Pt2Al3 (P-3m1), +2.4% uniaxial strain along [0001], other dimensions held by PET-OMat-S (machine-learned potential) -> lowest zone-centre optic mode frequency (negative when imaginary) 98.96 cm^-1
HoInSe2 (R-3m) by PET-OMat-S (machine-learned potential) -> lowest zone-centre optic mode frequency (negative when imaginary) 41.88 cm^-1